DFT results

r2SCAN run on β-Ga2O3 in C2/m, C on O's site next to a vacancy of O, charge -2, on the O site with 3 Ga at 1.84 to 1.94 Å and the O site with 4 Ga at 1.87 to 2.07 Å (remark: such values missed their lab check, which had only other elements) finished: Ga 2p XPS binding energy shift from the pristine host (initial-state approximation, one atom 1.5 Å away from the defect center) = -0.92 eV, Ga 2p XPS binding energy shift from the pristine host (initial-state approximation, one atom 2.2 Å away from the defect center) = -0.60 eV, Ga 2p XPS binding energy shift from the pristine host (initial-state approximation, one atom 2.3 Å away from the defect center) = -1.27 eV, Ga 2p XPS binding energy shift from the pristine host (initial-state approximation, one atom 2.5 Å away from the defect center) = -1.23 eV, Ga 2p XPS binding energy shift from the pristine host (initial-state approximation, one atom 2.9 Å away from the defect center) = -0.51 eV, Ga 2p XPS binding energy shift from the pristine host (initial-state approximation, one atom 3.2 Å away from the defect center) = -1.01 eV
r2SCAN run on wurtzite GaN in P63mc, #186, B incorporated on the Ga sublattice, charge 0 (remark: such values missed their lab check, which had only other elements) finished: initial-state Ga 2p core-level binding-energy shift relative to the perfect crystal, averaged over 12 atoms 3.1 Å from the defect center = 0.07 eV
r2SCAN run on ZB GaAs, pair made of H in an interstitial position and an As-on-Ga antisite defect, charge -1 (remark: such values missed their lab check, which had only other elements; one k-point can split like atoms by about 0.3 eV) finished: initial-state Ga 2p core-level binding-energy shift relative to the perfect crystal, averaged over 3 atoms 3.1 Å from the defect center = -0.25 eV, initial-state Ga 2p core-level binding-energy shift relative to the perfect crystal, averaged over 4 atoms 4.3 Å from the defect center = -0.24 eV, initial-state Ga 2p core-level binding-energy shift relative to the perfect crystal, averaged over 3 atoms 5.2 Å from the defect center = -0.37 eV
r2SCAN run on InGaZnO4 in P2/m, #10, pair made of Li incorporated on the Zn sublattice and Al incorporated on the Zn sublattice, Ga and Zn ordered in rows, charge 0 (remark: such values missed their lab check, which had only other elements) finished: initial-state Ga 2p core-level binding energy shift relative to the pristine crystal, averaged over 2 atoms at 2.8 Å from the defect center (lower value of 2 inequivalent site types at that distance) = -0.01 eV, mean Ga 2p BE shift vs. defect-free bulk in the initial-state approximation (2 atoms 2.8 Å from the defect centre, higher-valued of 2 groups at this distance) = 0.19 eV, initial-state Zn 2p core-level binding-energy shift relative to the perfect crystal, averaged over 2 atoms 3.6 Å from the defect center = -0.04 eV, Zn 2p XPS binding energy shift from the pristine host (initial-state approximation, one atom 4.9 Å away from the defect center) = 0.17 eV